{"compound": "GaAlN2", "space_group": "P3m1", "system": "(11-20) surface, 7.9 Å film", "method": "LDA", "remark": "doubtful: it includes the strain energy of another functional's geometry", "specific surface energy [J m⁻²]": 2.21}
{"compound": "(112̄0) ordered CdSe₀.₅Te₀.₅ surface", "space_group": "P3m1, trigonal", "system": "4.4 Å film", "method": "PET-OMat-S (machine-learned potential)", "specific surface energy [J m⁻²]": 0.15}